Calculated properties

According to DFT (r2SCAN), trigonal MgBe2P2 (magnesium beryllium phosphide) [#164] has a heat of formation of -0.57 eV/atom. At the DFT (r2SCAN) level, Mg4NiRh3 [R-3m] shows a heat of formation of -0.40 eV/atom. According to r2SCAN+rVV10, Zn2Ta2VO8 [C2/c] has a heat of formation of -2.59 eV/atom. At the DFT (r2SCAN) level, rhombohedral GdBiSe3 (gadolinium bismuth selenide) [#160] shows a heat of formation of -1.25 eV/atom. According to r2SCAN+rVV10, PbUO4 [Pbcm] has a heat of formation of -2.70 eV/atom. At the DFT (LDA) level, trigonal Hf6C (hafnium carbide) [#162] shows a heat of formation of -0.24 eV/atom. At the DFT (r2SCAN) level, BaInSn [P63/mmc] shows a heat of formation of -0.70 eV/atom. At the DFT (r2SCAN) level, SrLa8Ir5 [C2/m] shows a heat of formation of -0.67 eV/atom. According to hybrid DFT (HSE06), Na4TiO4 [P-1] has a heat of formation of -2.18 eV/atom. According to hybrid DFT (HSE06), monoclinic InGa2AlO6 (indium gallium aluminum oxide) [#8] has a heat of formation of -2.13 eV/atom. At the DFT (r2SCAN) level, VFe2B4 [Immm] shows a heat of formation of -0.48 eV/atom. At the r2SCAN+rVV10 level, chalcopyrite LiGaTe2 [I-42d] shows a heat of formation of -0.72 eV/atom. At the r2SCAN+rVV10 level, PbTm2S4 [Pnma] shows a heat of formation of -1.93 eV/atom. According to DFT (r2SCAN), tetragonal LuPt3B (lutetium platinum boride) [#99] (spin polarisation off) has a heat of formation of -0.98 eV/atom. According to DFT-PBEsol, CuPSe [Pnma] has a heat of formation of -0.14 eV/atom. At the DFT (r2SCAN) level, tetragonal Ag4O3 (silver oxide) [#141] shows a heat of formation of -0.14 eV/atom. At the HSEsol level, tetragonal In2TeSe2 [#109] shows a heat of formation of -0.56 eV/atom. At the HSE06+D3 level, monoclinic HfSe2Cl2 [#12] shows a heat of formation of -1.48 eV/atom. At the vdW-DF3-opt2 level, trigonal GeAs4Te7 [#164] shows a heat of formation of -0.02 eV/atom. At the DFT (r2SCAN) level, CuGa5Se8 [C2] shows a heat of formation of -0.67 eV/atom. According to DFT (r2SCAN), tetragonal Ni2GaGe3 (nickel gallium germanide) [#115] has a heat of formation of -0.20 eV/atom. According to r2SCAN+D4, Bi7Ge8SbTe20 [P3m1] has a heat of formation of -0.14 eV/atom. At the DFT (r2SCAN) level, cubic intermetallic W31Ru [#225] shows a heat of formation of 0.03 eV/atom. At the DFT (r2SCAN) level, wurtzite BP [#186] shows a heat of formation of -0.47 eV/atom. In the lab, BP (cubic, F-43m) shows a formation enthalpy of -27.6 kcal/mol (298 K).